Computed values

| compound | symmetry | case | theory | remark | result |
|---|---|---|---|---|---|
| Ba2NiLi | R3m | - | DFT (PBEsol) | - | elastic stiffness c13 5.26 GPa; elastic stiffness c33 20.14 GPa; elastic stiffness c44 4.57 GPa; Poisson's ratio (Voigt–Reuss–Hill average) 0.295; polycrystalline P-wave velocity 2.246 km/s; polycrystalline shear wave velocity 1.210 km/s |
| K2CdSnBi2 | P3m1 | - | r2SCAN meta-GGA | - | mean atomic volume 40.5 Å³ per atom |
| Ca2PF | Pmmn | +3% biaxial strain parallel to (001), zero out-of-plane strain | r2SCAN meta-GGA | - | lowest optical phonon frequency at Γ (imaginary shown as negative) 83.57 cm-1 |
| BeHgMg2Se4 | R3m | - | DFT (PBEsol) | - | CBM effective mass 0.12 m_0 |
| KRbAuBr3I | Pm | - | revTPSS | doubtful: it includes the strain energy of another functional's geometry | formation enthalpy -1.10 eV/atom |
| CsLiCdSe2 | I-4m2 | in the unit cell of CsLiCdS2 | r2SCAN meta-GGA | - | avg. NN distance rNN 2.829 Å; mean bond length between the Se site and its 4 nearest neighbours 2.627 Å |
| ScNi4Au | F-43m | [111] axis strained by +3.6%, remaining dimensions unchanged | r2SCAN meta-GGA | without LO-TO splitting | highest Γ-point phonon frequency 337 cm-1 |
| Al8AsN7 | F-43m | - | optB86b-vdW | doubtful: it includes the strain energy of another functional's geometry | formation enthalpy -1.20 eV/atom |
| FeGeN2 | P63/mmc | - | PET-OMat-S (machine-learned potential) | - | elastic stiffness c44 134.1 GPa; Poisson's ratio (Voigt–Reuss–Hill average) 0.222; polycrystalline P-wave velocity 6.966 km/s; polycrystalline shear wave velocity 4.164 km/s; θD^el 629.0 K |
| BeCdHgSe3 | Cm | - | TM | - | formation enthalpy -0.44 eV/atom |
| TaNbRu4Ni2 | I4/mmm | - | optB86b-vdW | - | formation enthalpy -0.22 eV/atom |
| TiPdNiGa | F-43m | in the unit cell of TiPdNiAl | MACE-MPA-0 (machine-learned potential) | - | lowest optical phonon frequency at Γ (imaginary shown as negative) 109.4 cm-1 |